DFT results

[HSE06] monoclinic Lu3ZrRu4 in C2/m (remark: doubtful: it includes the strain energy of another functional's geometry): formation energy from the elements = -0.6 eV per atom
[PBEsol] MoPd in Pm-3m: formation energy from the elements = 0.5 eV per atom